Computed values

With PBEsol, we obtain for Sc₂SbBr₂ (P-3m1, No. 164) (wavelength: 555, thickness: 200) a yellowness b* of -7, a chroma C* of 7, a share of sunlight that a flat surface absorbs of 67 %, a transmittance of daylight through a film 200 nm thick of 3 %, a width of the hyperbolic range of photon energy of 0.56 eV and a contrast of the reflectance between polarisations at 555 nm of 14 points.
Calculations on RhZrAs (F-43m, No. 216) with PBEsol yield a volume of 18.3 Å³/atom.
Calculations on Sn₂Pt₂TeS (P2₁, No. 4) with r²SCAN+rVV10 (remark: with spin-orbit coupling) yield an energy above competing phases of 51 meV/atom.
With r²SCAN+rVV10, we obtain for the (210) surface plane of ZnMg₃O₄ (Pm-3m, No. 221) a surface energy of 1.88 J/m2.